Relaxed structures from a DFT study of amorphous Mo54Si36N10; melt-quenched

They can include metastable forms, forms that only their symmetry keeps from distorting, and reference structures, such as a clean host or a free molecule. Many lattices were held, and may come from another functional. Learned potentials proposed many of the starting structures, and made any amorphous part.

A cell of the glass (76 Mo, 14 N and 50 Si atoms), relaxed in PBEsol with its volume free:
140
Lattice="12.466 0 0 0 12.466 0 0 0 12.466" pbc="T T T"
Mo 8.389 1.23 0.219
Mo 4.678 3.229 0.18
Si 5.555 5.492 0.219
Si 4.267 11.504 0.19
Mo 9.538 10.825 0.272
Si 2.915 5.079 0.356
Si 10.786 0.67 0.551
Mo 11.418 6.373 0.669
Si 5.686 1.117 0.835
Mo 9.248 4.229 0.767
Mo 6.941 11.443 0.786
Mo 12.12 9.239 0.931
Si 7.089 3.083 1.274
Mo 5.41 9.482 1.257
Mo 11.923 3.702 1.506
Mo 6.742 7.162 1.465
N 0.447 7.437 1.481
Mo 2.371 2.854 1.623
Mo 2.321 0.132 1.658
Mo 3.811 7.487 1.742
Si 8.124 9.249 1.746
Mo 2.615 9.929 1.699
N 10.886 10.891 1.761
N 10.483 5.217 2.072
Mo 1.517 5.711 2.329
Si 0.193 1.512 2.353
Mo 4.378 5.09 2.517
Mo 9.162 6.815 2.452
Si 10.212 2.387 2.624
Mo 4.665 12.081 2.65
Si 7.106 0.754 2.733
Mo 0.054 11.538 2.694
Mo 9.5 0.051 2.782
N 3.511 1.474 2.793
Si 6.96 5.032 2.806
Mo 5.276 2.522 2.994
Mo 10.223 9.516 3.038
N 2.53 4.113 3.144
Mo 11.768 7.384 3.174
Si 6.715 10.756 3.341
Si 2.092 8.178 3.436
Si 5.663 7.129 3.728
Mo 8.027 3 3.753
Mo 10.708 4.748 3.997
Mo 4.594 9.469 4.004
Si 2.558 10.946 3.954
Mo 2.052 0.942 4.098
Mo 0.773 3.351 4.143
Si 0.185 9.45 4.061
Mo 7.628 8.598 4.174
Si 0.535 5.869 4.602
N 4.48 3.156 4.809
Si 3.114 4.321 4.788
Mo 3.486 6.744 4.839
Si 9.804 7.556 4.798
Si 10.87 12.206 4.851
Si 8.343 0.803 4.999
N 9.172 4.113 5.042
Mo 7.94 5.834 4.965
Mo 4.936 12.356 5.134
Mo 5.586 4.929 5.253
Mo 10.271 2.271 5.361
Mo 0.668 11.369 5.525
N 6.849 0.322 5.826
Mo 10.152 9.891 5.827
Si 0.16 1.381 5.874
Mo 2.517 9.116 5.934
Mo 7.105 10.552 5.944
Mo 5.745 2.253 6.05
Mo 3.027 2.24 6.154
Si 12.004 4.011 6.24
Mo 5.592 8.029 6.174
Mo 11.521 6.868 6.385
N 2.464 7.124 6.537
Si 4.593 10.341 6.483
Si 2.881 12.093 6.488
Mo 1.717 5.171 6.578
Si 12.463 9.191 6.562
Si 7.4 3.988 6.784
Mo 9.753 4.805 6.865
Mo 8.537 7.761 7.056
N 8.663 9.731 7.131
Si 6.604 6.179 7.256
Si 8.872 1.698 7.482
Mo 11.468 11.697 7.605
Si 6.664 0.261 7.672
Mo 3.942 6.47 7.79
Mo 11.286 2.119 7.986
Si 1.458 3.118 7.979
Mo 4.062 3.821 7.95
Mo 1.421 0.749 8.129
Mo 1.23 7.538 8.094
Mo 1.444 10.469 8.137
Si 6.216 9.774 8.182
Mo 8.702 11.334 8.222
N 10.011 0.458 8.327
Mo 4.345 1.019 8.331
Si 10.426 6.801 8.606
Mo 11.098 9.23 8.615
Mo 3.659 9.34 8.637
Mo 6.846 2.607 8.678
Mo 12.138 4.916 8.652
Mo 8.209 5.421 9.086
Si 9.746 3.566 9.169
Si 5.875 4.988 9.213
Si 2.094 5.173 9.191
Mo 6.053 7.612 9.256
N 4.863 11.969 9.538
Si 8.473 7.85 9.66
Si 0.172 2.172 10.019
Si 2.959 7.487 10.042
Si 0.372 11.875 9.962
Si 4.897 2.933 10.133
Si 9.338 10.095 10.225
Mo 10.451 0.106 10.323
Si 8.385 1.786 10.343
Mo 2.508 2.692 10.322
Mo 2.955 11.895 10.286
Si 0.21 6.799 10.401
Mo 1.006 9.26 10.385
Mo 5.523 10.361 10.571
Mo 4.034 5.409 10.677
Mo 10.429 5.466 10.711
Si 7.819 11.77 10.842
Mo 5.754 0.733 10.906
Mo 10.589 8.143 11.231
Si 11.482 10.45 11.239
Mo 7.028 3.761 11.296
Mo 10.632 2.665 11.404
Mo 0.808 4.44 11.413
N 8.433 5.26 11.414
Si 5.345 7.758 11.698
Mo 7.621 8.99 11.73
Mo 3.352 9.355 11.704
Si 3.238 1.228 12.109
Mo 0.623 1.061 12.197
N 11.347 4.442 12.205
Si 8.708 6.79 12.341
Mo 1.73 7.304 12.432
Si 1.253 11.022 12.368

A cell of the glass (76 Mo, 14 N and 50 Si atoms), relaxed in PBEsol with its volume free:
140
Lattice="12.4462 0 0 0 12.4462 0 0 0 12.4462" pbc="T T T"
Si 5.484 9.13 0.187
Mo 5.103 3.763 0.251
Mo 1.585 7.902 0.354
Si 10.786 12.087 0.436
Si 2.808 4.675 0.488
Mo 8.691 4.09 0.565
Mo 4.452 6.886 0.564
Mo 6.961 1.519 0.709
Mo 2.589 12.417 0.699
Si 7.295 7.565 0.795
Mo 0.337 10.68 0.968
Si 11.538 8.06 1.119
Mo 5.577 11.429 1.087
Si 4.475 1.551 1.213
Si 0.778 3.789 1.315
Mo 0.181 1.183 1.4
Si 10.827 3.033 1.351
Mo 3.287 9.688 1.374
Mo 11.364 5.446 1.453
Mo 10.029 10.019 1.884
Si 9.046 6.311 1.983
Mo 6.541 5.525 2.117
Si 7.566 10.466 2.147
Mo 9.62 1.095 2.288
N 5.388 3.857 2.265
N 3.873 11.515 2.348
Si 0.913 6.554 2.428
Mo 2.421 2.218 2.514
Si 7.695 2.826 2.582
N 4.827 6.65 2.654
Mo 5.975 8.425 2.687
Mo 3.747 4.739 2.831
Si 11.643 11.849 2.993
Mo 1.817 11.487 3.105
Si 7.207 0.263 3.247
Mo 3.067 7.579 3.228
Mo 0.362 9.095 3.208
Mo 9.484 4.299 3.338
Si 8.504 8.595 3.398
N 2.422 9.531 3.375
Mo 12.069 2.826 3.514
Mo 5.409 2.265 3.591
Mo 10.79 7.376 3.67
Si 3.947 0.263 3.776
Mo 4.31 10.128 4.037
Si 11.782 5.138 4.108
Mo 8.014 6.376 4.285
Si 10.537 9.886 4.279
Si 1.858 3.849 4.354
Si 7.03 3.982 4.55
Mo 5.437 6.204 4.596
Mo 1.686 1.201 4.677
Si 9.854 2.39 4.719
Mo 9.697 12.327 4.659
Mo 7.779 10.592 4.787
Mo 0.914 6.871 4.932
Si 4.635 3.905 5.292
Mo 0.057 11.275 5.334
Mo 5.788 12.337 5.437
Si 11.846 1.254 5.503
Si 6.589 8.24 5.542
Mo 2.049 9.333 5.473
Si 3.995 7.889 5.663
Si 3.938 1.646 5.893
Mo 2.998 5.553 5.906
Mo 9.15 8.228 5.961
N 8.895 6.209 6.107
Mo 11.769 8.724 6.091
Mo 3.07 11.697 6.211
Mo 8.798 4.129 6.278
Si 0.562 4.774 6.345
Mo 10.892 5.995 6.464
Si 9.711 10.626 6.502
Mo 6.329 2.143 6.556
N 6.81 11.015 6.626
Si 8.891 1.362 6.692
Mo 4.996 9.957 6.657
Mo 1.755 2.753 6.83
Si 6.453 4.867 6.781
Mo 11.098 2.848 7.238
Si 1.063 0.255 7.324
Mo 11.016 0.043 7.53
Mo 0.836 7.044 7.545
Mo 5.408 6.944 7.606
Mo 1.014 10.142 7.789
Mo 7.474 9.366 7.859
N 7.7 1.252 8.022
Mo 8.146 6.464 7.995
Mo 4.505 3.968 8.057
Mo 3.092 8.115 8.153
N 11.975 8.463 8.159
Mo 3.372 1.143 8.306
Mo 6.217 12.071 8.251
Si 2.683 5.535 8.358
Si 9.949 4.733 8.505
Mo 10.532 9.799 8.649
Mo 7.686 3.366 8.667
Mo 0.043 4.568 8.756
N 10.798 1.594 8.852
Si 5.301 9.059 8.979
Mo 3.66 11.028 9.022
Si 5.593 1.971 9.067
Mo 11.067 6.872 9.267
Mo 0.333 1.679 9.41
Si 2.152 3.354 9.358
Si 6.313 5.335 9.356
N 2.311 9.511 9.413
Si 12.317 11.371 9.578
Si 8.956 8.115 9.73
Si 8.541 11.026 9.656
Mo 0.489 8.666 9.999
Mo 7.602 0.927 10.209
Mo 10.364 0.144 10.322
Mo 10.119 2.915 10.257
Mo 1.496 6.431 10.345
Si 2.435 0.361 10.426
Mo 4.215 6.006 10.448
Si 4.171 3.358 10.48
Mo 8.634 5.419 10.492
N 12.178 5.628 10.513
Mo 6.6 7.721 10.668
Mo 6.261 10.696 10.704
Mo 3.695 8.644 10.84
Mo 4.814 0.928 11.195
Si 7.201 3.212 11.187
Mo 1.683 10.528 11.221
Mo 10.772 9.831 11.396
Si 10.886 5.02 11.536
Si 0.323 0.248 11.599
Si 4.006 11.019 11.618
Si 12.165 2.69 11.686
Si 8.293 9.36 11.811
N 6.55 12.346 11.896
Mo 2.224 2.39 11.96
Si 6.574 5.571 11.974
N 0.148 9.125 11.995
N 2.639 6.216 12.065
Si 9.264 1.652 12.181
Mo 9.516 7.253 12.217
Mo 8.43 11.645 12.413

A cell of the glass (76 Mo, 14 N and 50 Si atoms), relaxed in PBEsol with its volume free:
140
Lattice="12.4289 0 0 0 12.4289 0 0 0 12.4289" pbc="T T T"
Mo 4.912 3.451 0.058
Mo 9.785 3.679 0.104
Mo 0.603 11.643 0.102
Mo 11.907 9.102 0.206
Si 0.684 2.268 0.358
Si 2.877 6.745 0.391
Mo 5.801 0.891 0.708
Mo 2.974 1.343 0.69
Mo 8.174 11.573 0.799
Mo 10.944 6.192 1.088
Mo 2.367 4.314 1.154
N 0.485 5.442 1.153
Si 6.996 7.5 1.291
Mo 4.666 8.459 1.288
Si 5.922 10.738 1.317
Mo 3.511 10.992 1.35
Si 10.666 11.355 1.331
N 10.609 2.326 1.36
Mo 9.436 9.018 1.356
Mo 6.967 4.764 1.819
Mo 1.777 8.645 2.002
Mo 11.958 3.85 2.123
Si 4.377 5.426 2.087
Mo 11.895 1.046 2.221
Mo 9.045 1.27 2.151
Si 1.609 12.192 2.349
Mo 4.753 2.648 2.535
Si 9.443 4.482 2.498
Si 11.654 8.056 2.582
Mo 1.27 6.212 2.795
Mo 8.908 6.906 2.758
N 3.506 9.437 2.81
Mo 12.287 10.482 2.946
Mo 1.896 2.268 2.971
Mo 7.161 9.308 3.016
Mo 6.328 0.032 3.195
Si 3.794 0.43 3.166
Si 8.72 11.337 3.24
Si 7.313 2.582 3.342
Mo 6.112 6.825 3.439
Mo 3.672 7.589 3.8
Si 5.775 4.435 4.016
Mo 11.027 6.006 4.016
Mo 9.97 9.355 4.076
Si 1.967 10.097 4.145
Mo 10.073 2.839 4.25
Mo 3.297 4.439 4.162
Mo 10.839 12.405 4.216
Si 0.711 4.293 4.32
Mo 4.438 10.645 4.284
Si 12.393 2.015 4.63
Mo 0.72 8.1 4.739
Mo 8.066 4.938 4.835
Mo 1.503 12.422 4.903
Mo 8.257 0.677 5.059
Si 3.141 2.11 5.111
Si 5.68 8.516 5.194
Mo 7.387 10.317 5.3
Mo 5.778 2.348 5.393
Si 2.366 6.289 5.368
Mo 8.2 7.543 5.359
N 11.957 4.855 5.674
Si 5.934 12.327 5.713
Si 10.944 7.95 5.773
N 9.457 3.803 5.917
Mo 12.146 10.378 5.908
Mo 5.264 6.034 6.014
Si 9.671 11.117 5.964
Si 8.165 2.716 6.418
Si 0.236 6.322 6.422
Si 11.864 0.416 6.488
Mo 3.535 8.203 6.542
Si 2.436 10.419 6.511
Mo 3.631 0.301 6.687
Si 4.081 3.825 6.711
Mo 10.064 5.651 6.69
Mo 4.973 10.398 7.033
Si 11.852 3.65 7.095
N 9.834 7.734 7.086
Mo 1.466 1.993 7.24
Si 9.428 0.775 7.318
Si 7.536 5.915 7.333
Si 8.89 9.229 7.292
N 1.154 4.015 7.398
Mo 6.545 8.387 7.587
Mo 0.98 8.366 7.657
Mo 7.58 11.462 7.677
Mo 6.383 3.74 7.803
Mo 2.494 5.565 7.765
Si 5.738 1.26 7.891
N 12.099 9.865 7.996
Mo 0.947 11.576 8.091
N 2.575 0.803 8.441
N 2.738 7.613 8.365
Mo 10.514 11.073 8.35
Si 4.894 5.915 8.529
Mo 11.368 1.61 8.613
Mo 3.743 2.555 8.9
Si 8.831 2.635 8.87
Si 12.074 6.364 8.854
N 6.839 0.403 9.108
Mo 9.509 7.072 9.068
Mo 10.692 4.347 9.219
N 5.705 7.3 9.234
Mo 3.15 9.437 9.268
Mo 3.891 11.87 9.302
Mo 1.098 3.729 9.403
Si 5.683 9.918 9.401
Mo 8.303 9.717 9.62
Mo 8.158 4.868 9.726
Mo 11.598 8.75 9.733
Mo 8.793 0.244 9.815
Si 5.552 4.297 10.112
Mo 1.746 7.129 10.099
Mo 1.578 1.082 10.203
Mo 6.645 2.168 10.25
Si 7.196 7.441 10.156
Si 11.794 12.205 10.226
Si 1.288 10.713 10.308
Mo 3.385 5.278 10.712
Si 11.606 2.693 10.844
Mo 4.488 7.731 10.944
Mo 6.389 11.892 10.875
Si 4.447 1.265 11.032
Si 10.502 5.846 11.105
N 0.504 8.266 11.203
N 8.196 10.996 11.221
Si 2.569 3.086 11.331
Mo 10.221 10.738 11.335
Si 9.7 8.26 11.372
Si 4.657 10.114 11.64
Si 2.952 11.831 11.584
Mo 0.188 4.701 11.75
Si 7.397 3.896 11.932
Mo 2.242 9.1 12
Mo 7.138 9.258 12.02
Si 8.199 1.534 12.078
Mo 8.318 6.366 12.115
Mo 10.629 0.928 12.206
Si 5.639 5.94 12.212
